* Co1 In2 Sn1 (F-43m, cubic): PBEsol+DMFT max. long-lived d moment (PM state) 1.379 μB, maximum instantaneous local moment of a d shell 1.773 μB, quasiparticle mass enhancement 4.402
* H9 Li2 Mg1 Ni3 (P-3m1, trigonal), (0001) biaxial strain, ε = -3%: r2SCAN atomic volume 7 Å^3/atom
* Hf1 O3 Zn1 (R-3c, rhombohedral): PBEsol hole effective mass m_h* harmonically averaged over directions 1.381 m₀
* Au1 Lu1 Pd3 (P1, triclinic), ordering with P1 symmetry, 39% of pairs unlike: r2SCAN E_f -0.7 eV atom⁻¹